Simulation summary

r2SCAN gives the Σ33 (225)[1-10] symmetric tilt grain boundary in rock-salt MgO (remark: not checked against measurements) a GBE (grain boundary energy) of 2.585 J m⁻² and an excess volume per unit area of 1.08 Å. r2SCAN gives an interstitial C atom (C_i) in cubic Ta in Im-3m, cubic (most stable site, C next to 6 Ta, C taken from CH4 with release of H2) (remark: this method missed its lab check on heats of solution) a dissolution energy neglecting zero-point vibrations of 0.10 eV and an E_sol (with ZPE) of -0.45 eV. r2SCAN+rVV10 gives an unsupported 12-cation-layer (011) slab cleaved from ferroelectric o-Hf0.5Zr0.5O2 (Pca21) (polar axis c, Hf and Zr in alternate planes, with 3 H2O taken up on each face and 1 × (H⁺ taken off on the positive face and H⁺ added on the negative face) per 37 Å² cell) (remark: not checked against measurements) a vertical distance from cation layer 7 to cation layer 8, counted from the surface with positive bound charge of 1.774 Å, a vertical distance from cation layer 8 to cation layer 9, counted from the surface with positive bound charge of 1.797 Å, a vertical distance from cation layer 9 to cation layer 10, counted from the surface with positive bound charge of 1.774 Å, a vertical distance from cation layer 10 to cation layer 11, counted from the surface with positive bound charge of 1.813 Å and a vertical distance from cation layer 11 to cation layer 12, counted from the surface with positive bound charge of 1.707 Å. ωB97M(2)//PBE0-D3(BJ) gives the gas-phase reaction AlH2(OSiMe3) → AlH + SiMe3(OH) (remark: not checked against measurements) a heat of reaction at 298 K (ΔH, negative if exothermic) of 272.0 kJ mol⁻¹.